DFT results

potassium hexafluorobromate(V) in No. 166 was studied in DFT-HSE06, where its calculated lowest direct band-gap energy E_dir equals 5.285 eV.